Simulation summary

[PBEsol on HSE06 geometries] beta-gallia, Ga-site W, charge +2, spin 1/2, on the Ga site with 6 O at a mean 2.00 Å, about Cs symmetry, nucleus: Ga with 6 O at 1.90 to 2.12 Å, 3.14 Å from the atom with the most spin, mean of 2 alike: CQ(⁶⁹Ga) = 13.1 MHz, Voronoi spin population of the atom = 0.022 electrons
[PBEsol on HSE06 geometries] wurtzite gallium(III) nitride, O-vacancy pair (O(N)–V(Ga)), charge +1, spin 3/2, about Cs symmetry, nucleus: Ga with 4 N at 1.93 to 1.95 Å, 1.94 Å from the atom with the most spin, mean of 2 alike (remark: a state with opposed spins is lower; the ground state is unsure): CQ(⁶⁹Ga) = 11.1 MHz, Voronoi spin population of the atom = -0.001 electrons
[r2SCAN on HSE06 geometries] monoclinic InGaZnO₄ (indium gallium zinc oxide) (#10), Zn-on-Ga antisite defect, Ga and Zn ordered in rows, charge 0, spin 1/2, about Cs symmetry, nucleus: Ga with 5 O at 1.88 to 2.00 Å, 1.94 Å from the atom with the most spin: CQ(⁶⁹Ga) = 18.3 MHz, Voronoi spin population of the atom = -0.009 electrons